The band of the Hf-Cl stretch of Cl bonded to Hf (mixed with the torsion of OH bonded to Si; one mode per cell) at the reacting site after the step O-HfCl3* + O → O-HfOCl2* + Cl (earlier: HfCl4 binds at O-H and loses Cl as HCl) on hydroxylated α-cristobalite SiO2(101) (single silanols, 4.9 OH/nm²) (cell area 1.6 nm²) was studied in PBEsol (remark: such values missed their lab check in r2SCAN+rVV10; the product may have lower forms; less sure, as it couples to atoms that were held), where its harmonic vibrational frequency equals 337 cm-1.